Calculated properties

Q: What does transition-state theory on r²SCAN+rVV10 give for (cyclopentadienyl)tris(dimethylamido)hafnium adsorbed on a full inhibitor layer of butanethiol (bound by BuSH + OH* → C4H9S* + H2O; 3.3 per nm²), less one molecule per cell, on amorphous HfO2 with 6.7 OH/nm² (at a gas pressure of 10 Pa, in a 1.19 nm² simulation cell) (remark: not checked against measurements; one patch of a glass that a learned potential made; with estimated vibrations)?
A: The log10 of the equilibrium site occupancy (fraction of sites) by the intact molecule at 250 °C, neglecting reactions is -8.6.